First-principles data

[r2SCAN+rVV10] (0001) surface of α-quartz (SiO₂) with 9.7 geminal silanol groups per nm², Hf atom (bonded to 4 I, and to O of the surface) of intact adsorbed HfI4, coverage 0.70 × 10¹⁴ cm⁻²: minimum Hf–I bond length = 2.69 Å, largest bonded Hf–I distance = 2.72 Å, hafnium–oxygen bond distance to the surface = 2.35 Å, vertical position with respect to the top non-H surface atom prior to adsorption = 2.6 Å